Sr3Al3TaSi2O14 (P321), holes; HSE06 + SOC; Seebeck coefficient at 300 K (doping 1e+18 per cm³) 743 μV/K; Seebeck coefficient at 300 K (doping 1e+19 per cm³) 545 μV/K; Seebeck coefficient at 300 K (doping 1e+20 per cm³) 346 μV/K; Seebeck coefficient at 300 K (doping 1e+21 per cm³) 144 μV/K
SrCuInS3 (P21/m), electrons; r2SCAN + SOC (remark: The undoped crystal's own electrons and holes change the coefficient by 10 μV/K or more up to 10¹⁸ per cm³ at 900 K, and the second set's often at heavier doping and lower temperature too. Those values hang on the gap, and on giving electrons and holes the same relaxation time. r2SCAN usually makes a gap too narrow. HSE06 gives these bands a gap of 1.67 eV); Seebeck coefficient at 300 K (doping 1e+18 per cm³) -343 μV/K; Seebeck coefficient at 300 K (doping 1e+19 per cm³) -171 μV/K; Seebeck coefficient at 300 K (doping 1e+20 per cm³) -92 μV/K; Seebeck coefficient at 300 K (doping 1e+21 per cm³) -52 μV/K